alpha-Al2O3 (space group R-3c), N substituting for O paired with N substituting for O, in its lowest form at each charge; DD-r2SCAN (remark: not checked against measurements); relaxation volume in charge state 0: 3.8 Å^3; slope of the defect formation energy versus biaxial strain in the (001) plane (tensile positive) for charge state 0: -183 meV/%; strain derivative of the defect formation energy for uniaxial stress along [100] (tensile strain positive), charge state 0, minimum over defect orientations: -94 meV/%; maximum ∂E_form/∂ε over orientations, uniaxial tension along [100] with lateral relaxation, charge state 0: -25 meV/%
bimolecular oxidative-addition reaction between IrCl3(g) and NH3(g) producing IrH(NH2)Cl3(g); ωB97X-D3(BJ) (remark: a ground state's spin is unsure); N–H distance in the product (broken bond): 2.66 angstrom; MBO of the broken N–H bond in the product: 0.04; length of the newly formed Ir–N bond in the product: 1.80 angstrom; Mayer bond order between the newly bonded Ir and N atoms in the product: 1.45; length of the newly formed Ir–H bond in the product: 1.56 angstrom; Mayer bond order between the newly bonded Ir and H atoms in the product: 0.91
Sn vacancy in free-standing puckered monolayer SnS; HSE06; maximum stable charge state: 2 e; lower limit of the stable charge-state range: -2 e
Pt3In7 (space group Im-3m), r2SCAN structure; PBEsol; ballistic conductance per unit area across the (001) plane: 0.385 ×10¹⁵ S/m²; ballistic conductance per unit area across the (110) plane: 0.357 ×10¹⁵ S/m²; ballistic conductance per unit area across the (111) plane: 0.362 ×10¹⁵ S/m²
gaseous NbFCl2, name: dichlorofluoroniobium; ωB97M-V without VV10//ωB97X-D3(BJ); molecular dipole moment: 1.02 D
InGaZnO4 (space group P2/m), Li on Zn's site next to a vacancy of In, with its cations ordered, on the In site with 6 O neighbours at a mean 2.19 Å, net spin 1 μB at charge -1 and 2 μB at charge -2, in a metastable form at charge -1; r2SCAN + one-dimensional multiphonon theory with HSE06 coupling (remark: may be a broken-symmetry spin state; one charge is never the lowest (negative U); from an extrapolated curve; near or past the s-wave limit, so it only shows fast capture; such values missed their lab check badly, and real capture can be far faster); hole-capture cross section of the -2 charge state at 300 K, direct multiphonon process: 2.2e-13 cm²
Hf(HBr)(NH2)Br(a) → Hf(NH2)Br(a) + HBr(a), HfN(100), Hf/N termination; harmonic transition-state theory on RPBE//rev-vdW-DF2 (remark: the program warned about an electronic state; freeing the products takes more than this barrier; only an estimate, as no saddle converged; a reactant or product has no intact minimum); log10 of the forward rate constant in s⁻¹ at 200 °C: 12.2; log10 of the forward rate constant in s⁻¹ at 300 °C: 12.3; log10 of the forward rate constant in s⁻¹ at 400 °C: 12.4
Mo (space group Im-3m), unsupported (110) film with a thickness of 2.9 nm, made, 13 atomic layers, with 7.1 N atoms/nm² adsorbed in an ordered layer on the top face, 300 K, current along [1-1-1], by projection on atomic spheres; r2SCAN; proportion of the total ballistic conductance G_bal in atomic plane 12, counting from the top: 6.9 %; proportion of the total ballistic conductance G_bal in atomic plane 13, counting from the top: 13.1 %
4H-SiC, Rh interstitial, net spin 0 μB at charge +3 and 1 μB at charge +2; HSE06 (remark: such values missed their lab check); PL FWHM (0 K, electron capture, initial charge +3): 0.35 eV
SrTiO3–LaScO3 perovskite superlattice with (111) orientation, 2 and 2 cation planes in turn, stress-free, space group P1, pseudocubic axes a ≤ b ≤ c, single domain at 0 K and fixed strain; r2SCAN+rVV10 with PBEsol's Born charges and ε∞ (remark: this method missed its lab check; the cell is polar, so this may be a frozen ferroelectric's response; omits the quantum motion that keeps real SrTiO3 non-polar); relative permittivity perpendicular to the layers, evaluated between ±1 MV/cm: 49.9; polarization induced by 1 MV/cm (normal to the layers, in the stiffer sense): 4.22 μC/cm²; energy density stored at 1 MV/cm (normal to the layers, in the stiffer sense): 2.09 J/cm³; polarization induced by 1 MV/cm (normal to the layers, in the softer sense): 4.43 μC/cm²; energy density stored at 1 MV/cm (normal to the layers, in the softer sense): 2.22 J/cm³
free-standing InSe monolayer with an Pd adatom; r2SCAN+rVV10 (remark: such values missed their lab check); (0/+1) defect level above the top of the valence band: -0.16 eV; (0/+1) defect level below the bottom of the conduction band: 2.23 eV; ε(+1/0) − E_vac: -6.42 eV; (−1/0) defect level above the top of the valence band: 2.43 eV; (−1/0) defect level below the bottom of the conduction band: -0.35 eV; ε(0/-1) − E_vac: -3.84 eV
wurtzite GaN alloyed with Ca and Nb at 33.3% and 16.7% of the cation sites, respectively, stress-free, one quasi-random Ga24Ca16Nb8N48 cell, single domain; HSE06 (remark: the same calculation in r2SCAN+rVV10 missed its lab check; uncertain, as one strain is very soft); d31 piezoelectric coefficient: -2.8 pm/V; d15 piezoelectric coefficient: -3.8 pm/V
the reaction CH3C(CH)C(CH3)CHO* → CH3C(C)C(CH3)CHO* + H* on Ru(10-15); RPBE//rev-vdW-DF2; activation barrier relative to the adsorbed reactant: 0.06 eV
gas-phase dissociative ionization e⁻ + Ru(CO)4(NMe3) → Ru(CO)3(NMe3) + CO⁺ + 2 e⁻; r2SCAN-D4//ωB97X-D3(BJ) (remark: not checked against measurements); thermochemical threshold at 0 K: 15.18 eV
the reaction Cu(acac)2(g) + 2 [AlCl3]2(g) + 4 H2(g) → CuAl2(s) + 2 Al(acac)Cl2(g) + 8 HCl(g), acac: acetylacetonate; ωB97M(2) with measured sublimation enthalpies and rev-vdW-DF2's formation energy of the solid (remark: the same calculation in ωB97M-V missed its lab check); ΔH_rxn(298 K): 4.70 eV
Si(110) surface with each topmost Si atom capped by one hydrogen atom, reaction Si-H* + SiCl4 → Si-Cl* + SiHCl3, 1.25 nm² cell; HSE06-D3(BJ)//r2SCAN+rVV10 (remark: r2SCAN+rVV10 missed its lab check on barriers); barrier height measured from the adsorbed state: 1.89 eV; ΔETS (vs. separated reactants): 1.47 eV